DFT results

| crystal | case | functional | remark | result |
|---|---|---|---|---|
| Ni(CH2CHCH)* on Al/Ni-terminated NiAl(110) | - | r²SCAN+rVV10//rev-vdW-DF2 | the same calculation in rev-vdW-DF2 missed its lab check | formation energy (against Ni(s), CH4(g) and H2(g)) 4.22 eV |
| F at an interstitial site in low-density amorphous InGaZnO4, ρ = 5.24 g cm⁻³ | fluoride site at q = -1, bond lengths F–Zn 2.13 and 2.17 Å, F–In 2.28 Å, EF at the CBM, relative to ½F2 | r²SCAN | a learned potential made the glass; not checked against measurements; one site in one model | formation energy (charge -1) -3.12 eV |
| CH3CNCH3 adspecies on the Al termination of CuAl2(001) (theta phase) | - | optB88-vdW//rev-vdW-DF2 | the same calculation in rev-vdW-DF2 missed its lab check | formation energy (against CH4(g), NH3(g) and H2(g)) 2.02 eV |
| RuO(CH2CHCH2)/Ru(0001) adsorption system | - | rev-vdW-DF2 | this method missed its lab check | formation energy (against Ru(s), CH4(g), H2O(g) and H2(g)) 2.68 eV |